DFT results

PbGeTi2O6 in I4mm; hybrid DFT (HSE06) (remark: doubtful: it includes the strain energy of another functional's geometry); ΔE_mix vs. P4mm PbTiO3 and P4mm GeTiO3: -23.25 meV atom⁻¹